tetragonal Al1 As5 Ga4 (#82)
functional: HSE06 hybrid DFT
calculated VBM–CBM gap: 1.59 eV
lab value: Al0.2Ga0.8As (alloy, F-43m): band gap 1.76 eV (film, low temperature, -400 mV bias, photocurrent onset)

trigonal Ge3 N8 Si3 (#159), (0001) biaxial strain, ε = +3%
functional: r2SCAN meta-GGA
direction-averaged in-plane stress σip (positive for tension): 12.57 GPa

orthorhombic Nb1 O4 V1 (#65)
functional: DFT (PBE)
average volume per atom: 11.2 Å³/atom

trigonal As3 In6 P1 Sb2 (#156), (0001) biaxial strain, ε = +2.4%
functional: DFT (PBE)
unit-cell edge length a: 4.162 angstrom
c lattice constant: 20.48 angstrom
volumetric mass density: 6.422 g/cc
average nearest-neighbor distance ⟨dNN⟩: 2.886 angstrom
(0001) out-of-plane strain: -2.709 %

trigonal As3 B1 Ga1 In1 (#156)
functional: PET-OMAD-S (machine-learned potential)
remark: without LO-TO splitting
highest Γ-point phonon frequency: 615 1/cm

NbRh3 (Pm-3m)
functional: DFT (PBEsol)
bulk modulus: 284 GPa

rhombohedral Ga2 Se1 Te2 (#166)
functional: DFT-LDA
average volume per atom: 23.9 Å³/atom

GaAl2Sb3 (Cm)
functional: DFT (PBEsol)
average volume per atom: 29.1 Å³/atom

tetragonal C2 Nb1 Ta1 (#123), in the VTaC2 lattice
functional: PET-OMat-S (machine-learned potential)
lowest zone-centre optic mode frequency (negative when imaginary): 179.0 1/cm

α-MoSi2 (#139)
functional: CHGNet 0.3.0 (machine-learned potential)
bulk modulus: 217 GPa
lab value: bulk modulus 210 GPa

cubic Ba1 Hf1 S3 (#221)
functional: r2SCAN meta-GGA
remark: doubtful: it includes the strain energy of another functional's geometry
energy relative to the P4mm phase: -0.16 meV per atom

tetragonal Cl3 H1 Rb4 (#123), (100) biaxial strain, ε = -1.5%
functional: DFT (PBEsol)
lowest zone-centre optic mode frequency (negative when imaginary): 25.53 1/cm
⟨ε∞⟩: 2.522
orientationally averaged refractive index in the long-wavelength limit: 1.588

orthorhombic C4 Ge1 Si3 (#38), in the SnSi3C4 lattice
functional: GLLB-SC
calculated lowest direct band-gap energy E_dir: 2.626 eV

rhombohedral C5 Ge1 Si4 (#160)
functional: HSE06 hybrid DFT
calculated lowest direct band-gap energy E_dir: 4.265 eV

trigonal Hf1 Nb1 S6 Zr1 (#156)
functional: PET-OMat-S (machine-learned potential)
remark: doubtful: it includes the strain energy of another functional's geometry
heat of formation: -1.33 eV per atom

orthorhombic F1 P1 Pb1 Sn1 (#38), at a pressure of 4 GPa
functional: DFT (PBEsol)
longest center-to-vertex distance in the P coordination polyhedron: 2.753 angstrom
relative change in volume ΔV/V0: -7.857 %